r2SCAN run on monoclinic Sc3PTe (space group P2_1/m, monoclinic) finished: log moment slope with log volume = 1.18, hydrostatic bulk modulus = 79.4 GPa
r2SCAN run on rhombohedral LaFeCo2 (space group R-3m, rhombohedral) finished: log moment slope with log volume = 0.83, hydrostatic bulk modulus = 85.2 GPa
r2SCAN run on tetragonal CaFe4Sn6 (space group I-42m, tetragonal) finished: log moment slope with log volume = 1.39, hydrostatic bulk modulus = 61.0 GPa
r2SCAN run on tetragonal Cr3FeRh4 (space group I4/mmm, tetragonal) finished: log moment slope with log volume = 1.13, hydrostatic bulk modulus = 190 GPa
r2SCAN run on CoInSb (space group F-43m) finished: log moment slope with log volume = 13.3, hydrostatic bulk modulus = 73.0 GPa
r2SCAN run on hexagonal CePd2In (space group P6_3/mmc, hexagonal) finished: log moment slope with log volume = 1.16, hydrostatic bulk modulus = 87.6 GPa
r2SCAN run on tetragonal La4Ag (space group I4/mmm, tetragonal) finished: log moment slope with log volume = 0.86, hydrostatic bulk modulus = 33.1 GPa
r2SCAN run on tetragonal MoNi6Cu (space group P4/mmm, tetragonal) finished: log moment slope with log volume = 2.38, hydrostatic bulk modulus = 229 GPa
r2SCAN run on BiMg2O4 (space group Fd-3m) finished: log moment slope with log volume = 0.34, hydrostatic bulk modulus = 134 GPa
r2SCAN run on hexagonal Ti2RuAl3 (space group P6_3/mmc, hexagonal) finished: log moment slope with log volume = 2.44, hydrostatic bulk modulus = 149 GPa
r2SCAN+rVV10 run on orthorhombic KGdAuSe3 (space group Cmcm, orthorhombic) finished: log moment slope with log volume = 0.21, hydrostatic bulk modulus = 26.8 GPa
r2SCAN run on orthorhombic Ti6RhGa5 (space group Immm, orthorhombic) finished: log moment slope with log volume = 3.41, hydrostatic bulk modulus = 131 GPa